First-principles data

When Rh replacing Zn in sphalerite (zinc sulfide) (x_Rh = 12.5%) is calculated with PBEsol+SOC (remark: doubtful: the moment doesn't fit the electron count, so bands are partly filled on this k-mesh), the net spin moment of the cell is 1.435 μB, the largest spin moment on one atom is 0.847 μB and the largest orbital moment on one atom, in size is 0.142 μB.
We ran HSE06 on a neutral O vacancy in Sr₃LaFe₄O₁₂ (#229) (cell size N_atoms = 40) (remark: doubtful) and found that its net spin moment of the cell is 36 μB.
We ran DD-r2SCANH on Se substituting for N in CuBC4N4 (P-43m) (12.5% Se) and found that its net spin moment of the cell is 1 μB and its largest spin moment on one atom is 0.449 μB.
We ran r2SCAN on Ga replacing Ge in Li₂BaGeO₄ (#121) (x_Ga = 12.5%) and found that its net spin moment of the cell is 1 μB and its largest spin moment on one atom is 0.166 μB.
When Na substituting for Ti in Ruddlesden-Popper Sr2TiO4 (I4/mmm) (1 in 5) is calculated with PBEsol, the net spin moment of the cell is 3 μB and the largest spin moment on one atom is 0.410 μB.
We ran LDA+U on Hf replacing vanadium in scheelite-type yttrium orthovanadate (on 1 of 4 sublattice sites) and found that its net spin moment of the cell is 0.997 μB and its largest spin moment on one atom is 0.100 μB.
We ran r2SCAN+D3(BJ)-ATM on Cl replacing Te (next to 3 Na, 1 Sr and 2 Th) in Na₂SrThTe₄ (#10) (on 1 of 16 sublattice sites) and found that its net spin moment of the cell is 1 μB and its largest spin moment on one atom is 0.257 μB.
We ran MS-PBEl on a neutral H vacancy in K₂AgCoH₆ (#164) (cell size N_atoms = 30) and found that its net spin moment of the cell is 1 μB and its largest spin moment on one atom is 0.704 μB.
We ran r2SCAN-L on Y replacing Hf in MnHfF₆ (#225) (on 1 of 4 sublattice sites) and found that its net spin moment of the cell is 19 μB and its largest spin moment on one atom is 4.634 μB.
We ran LDA on a neutral Mg vacancy in BaMgS2O8 (R-3) (48-atom cell) and found that its net spin moment of the cell is 2 μB and its largest spin moment on one atom is 0.126 μB.
When Sn replacing Sb (site 2 of 2) in B₅P₂AsSb₂ (#160) (on 1 of 6 sublattice sites) is calculated with LAK (remark: doubtful), the net spin moment of the cell is 0.221 μB and the largest spin moment on one atom is 0.029 μB.
We ran r2SCAN+D3(BJ)-ATM on a neutral H vacancy in Ca2NH (R-3m) (28-atom cell) and found that its net spin moment of the cell is 1 μB and its largest spin moment on one atom is 0.019 μB.